## 4H-carborundum, phosphorus substitutional on silicon next to a vanadium substitutional on silicon, 4H polytype, charge 0, spin 1, on the quasi-cubic site of Si and the quasi-cubic site of Si, about C1 symmetry, nucleus: V with 4 C at 2.01 to 2.06 Å, part of the defect and with the most spin
r2SCAN on HSE06 geometries results
remark: not checked against measurements; the sign means little, as η is near 1
quadrupole coupling constant e²qQ/h for ⁵¹V: 1.20 MHz